Simulation summary

formula, space group, system, method, remark, work function [eV], measured
YbNi2Ge2, I4/mmm, "(100) surface, 8.0 Å film", rev-vdW-DF2, -, 4.38, -
YPdAs(100) surface, "Pnma, No. 62", 13.9 Å film, TASK, -, 0.91, -
platinum(311) surface, "Fm-3m, No. 225", 3.5 Å film, HSE12s, -, 5.35, Pt (Fm-3m): work function 5.4 eV
Nb2Ru3Al(101) surface, "P4/mmm, No. 123", 11.7 Å film, HSE06, -, 3.44, -
TaW2SnS8, -, "neutral sulfur vacancy (next to 2 Sn and 1 W) in a sheet, 36-atom cell", PBEsol, doubtful, 5.49, -
Ag5Sn(100) surface, "Cmmm, No. 65", 4.2 Å film, PBEsol, -, 4.25, -
MnPtCu2(100) surface, "I4/mmm, No. 139", 7.4 Å film, HSE06, -, 4.18, -
Nb3Pd, -, "(010) film, about 9 Å thick ({110} on the underlying cubic axes), with Zr for the outermost Nb", r²SCAN, -, 4.06, -
Ta3C2(11-20) surface, "R-3m, No. 166", 6.2 Å film, r²SCAN, -, 3.67, -
Hf2AsP(11-20) surface, "P63/mmc, No. 194", 9.2 Å film, r²SCAN, -, 3.91, -
YZnSn2, P4/nmm, "(100) surface, 4.3 Å film", r²SCAN, -, 4.19, -
ruthenium monoboride, -, "thin film exposing the (11-20) face, about 7 Å thick, with Co for the outermost Ru", r²SCAN, -, 4.21, -
ScPtPdZn, I-4m2, "(100) surface, 6.1 Å film", r²SCAN, -, 4.00, -
TiWN, I41md, "(110) surface, 6.0 Å film", r²SCAN, -, 3.61, -
IrNi5Zn4(110) surface, "P4/mmm, No. 123", 3.7 Å film, r²SCAN, -, 4.73, -
Pt5Al(100) surface, "C2/m, No. 12", 11.5 Å film, PBEsol, -, 5.44, -